First-principles data

Task: estimate the PBEsol ΔSCF on r2SCAN+rVV10 geometries result for an N atom (in a molecule with no bond to the surface; bonded to H, C and N; donating an H bond to O) of intact adsorbed 1,2,4-triazole on a-SiO2 (4.1 Si-CH3/nm²) (coverage 0.69 × 10¹⁴ cm⁻²) (remark: not checked against measurements; one small patch, and a learned potential made the glass).
Answer: core-level N 1s binding-energy shift (relative to N bonded to H, C and N in gaseous triazole) -1.99 eV

Q: What does r2SCAN ΔSCF give for the point defect V_Si in β-trisilicon tetranitride (charge -2, on the N site with 3 Si at 1.73 Å, atom: N with 2 Si at 1.62 to 1.63 Å, 1.9 Å from the defect) (remark: such values missed their lab check)?
A: The N 1s XPS chemical shift vs. the equivalent site in the defect-free crystal is -3.57 eV, the N 1s BE shift referenced to the mean over N sites in the pristine host is -3.47 eV, the initial-state N 1s binding-energy shift with respect to the corresponding site in the pristine crystal is -3.39 eV and the final-state contribution to the N 1s core-level shift relative to the same site in the perfect crystal is -0.18 eV.